Computed values

B$_2$NbTi in Pmn2$_1$, no. 31, (100) slab, film thickness 9.3 Å; PBEsol; DOS within ~0.2 eV of E$_F$: 0.541 states/eV per atom
Al$_3$AsPSb in C222$_1$, no. 20; r2SCAN; harmonic average of the effective mass of holes over crystal directions: 0.273 m0